Computed values

ordered GeS0.2Te0.8 in Cm, monoclinic / DFT (PBEsol) / formation energy from the elements -0.13 eV per atom